Computed values

a free-standing (100) film of 5 cation layers cut from cubic (Fm-3m) HfO2, bare, held to its symmetry
functional: HSE06 on r2SCAN+rVV10 geometries
remark: not checked against measurements; keeps its phase only while its symmetry is held; the k-mesh can miss a band edge
ionisation energy (mean of both faces): 8.33 eV
electron affinity (mean of both faces): 3.35 eV
computed band gap (counting any surface states): 5.0 eV

substrate-free ZrO₂ film 8 cation layers thick, cut parallel to the (112) plane of the tetragonal P42/nmc crystal, indexed on a 3.6 × 3.6 × 5.2 Å cell, at +3% biaxial strain, bare
functional: HSE06 on r2SCAN+rVV10 geometries
remark: not checked against measurements; it may have no barrier to the lower form; only metastable; the k-mesh can miss a band edge
ionisation energy (mean of both faces): 6.62 eV
electron affinity (mean of both faces): 1.56 eV
computed band gap (counting any surface states): 5.1 eV

polar o-phase (Pca21) Hf₀.₅Zr₀.₅O₂ (100) film with 6 layers of metal ions and vacuum on both sides, polar axis c, Hf and Zr in alternate planes, with 1 HF taken up on each face per 26 Å² cell
functional: HSE06 on r2SCAN+rVV10 geometries
remark: not checked against measurements; sensitive to the arrangement of H; the k-mesh can miss a band edge
ionisation energy (polarization's positive face): 8.57 eV
ionisation energy (polarization's negative face): 8.80 eV
electron affinity (polarization's positive face): 2.98 eV
electron affinity (polarization's negative face): 3.20 eV
computed band gap (counting any surface states): 5.6 eV